crystal, case, method, remark, mean energy of the majority-spin Nb d level in the conduction band (above the valence band edge) [eV], bottom of the majority-spin Nb d level in the conduction band (above the valence band edge) [eV], top of the majority-spin Nb d level in the conduction band (above the valence band edge) [eV], filling of the majority-spin Nb d level in the conduction band [%], share on Nb of the majority-spin Nb d level in the conduction band [%]
MgZnO2 (Pmc21) with Nb on 12.5% of the Mg sites (2.6×10²¹ cm⁻³), "ordered alloy, periodic array of neutral dopants, at the undoped r2SCAN lattice, no spin-orbit coupling", TASK on r2SCAN geometries, not checked against measurements, 5.88, 5.50, 7.19, 0.0, 62